Computed values

DD-r²SCAN run on α-Al2O3 [R-3c], Sb on Al's site, in its lowest form at each charge (remark: not checked against measurements) finished: lowest diagonal component of the elastic dipole tensor in its principal axes, for charge state +2 and a Fermi level at the valence band edge (positive if it swells the crystal) = 10.0 eV, median eigenvalue of Pij for q = +2 and EF = Ev (positive = lattice expansion) = 10.0 eV, elastic dipole tensor, max. principal value (q = +2, EF at VBM, > 0 for expansion) = 25.5 eV
harmonic transition-state theory on r²SCAN+rVV10//rev-vdW-DF2 run on the reaction Ru(tmm)(CO)3* → Ru(CO)3* + tmm* on Ru(0001) precovered with 3.8 NH per nm², 1.59 nm² cell, tmm: trimethylenemethane (remark: the same calculation in rev-vdW-DF2 missed its lab check on clean surfaces' barriers; an adsorbed state may be short-lived; the barrier may be too high, as the path starts above the reactants' lowest state; DFT didn't follow the whole path; may be too fast, as any rise to the separated fragments isn't counted) finished: base-10 logarithm of the forward reaction rate constant in s⁻¹ at 200 °C = 3.3, base-10 logarithm of the forward reaction rate constant in s⁻¹ at 300 °C = 5.0, base-10 logarithm of the forward reaction rate constant in s⁻¹ at 400 °C = 6.2